Li$_{3}$As in P6$_{3}$/mmc, no. 194, (0001) surface, d$_{slab}$ = 11.7 Å
functional: rev-vdW-DF2
remark: doubtful: it includes the strain energy of another functional's geometry
surface energy per unit area: 0.6 J/m2

Al$_{5}$NiCo$_{2}$ in I4mm, no. 107, (100) surface, d$_{slab}$ = 9.9 Å
functional: PBEsol
E$_{vac}$ − E$_{F}$: 4.5 eV

Hf2Ti3CN4 in I4mm, (110) surface, 4.4 Å film
functional: rMS-RPBEl
remark: doubtful: it includes the strain energy of another functional's geometry
surface energy per unit area: 1.4 J/m2

TiFe3Al2 in P4/mmm
functional: PET-OMat-S (machine-learned potential)
elastic stiffness coefficient c$_{44}$: 97.32 GPa
ν (Hill average): 0.273
longitudinal wave velocity of the polycrystalline aggregate: 6.730 km s⁻¹
polycrystalline shear wave velocity: 3.759 km s⁻¹
Debye temperature (elastic): 540.0 K

In$_{3}$AuSr$_{2}$ in Cm, no. 8, (010) surface, d$_{slab}$ = 7.3 Å
functional: HSE12
DOS within ~0.2 eV of E$_{F}$: 0.564 states/eV per atom

Nb$_{4}$Ta$_{5}$Zr in P4/mmm, no. 123, (101) surface, d$_{slab}$ = 9.7 Å
functional: HSE06
remark: doubtful: it includes the strain energy of another functional's geometry
surface energy per unit area: 2.4 J/m2

Li$_{2}$Ba$_{2}$SbBi in P$\bar{6}$m2, no. 187, As$_\text{Bi}$ defect, 1/4 substitution
functional: HSE06
ΔE$_{sub}$: -0.3 eV

Sn$_{2}$Pd$_{6}$Sc in P$\bar{6}$2m, no. 189, Sc$_\text{Pd}^{0}$ defect (13-fold site), supercell size: 27 atoms
functional: LDA
DOS within ~0.4 eV of E$_{F}$: 0.338 states/eV per atom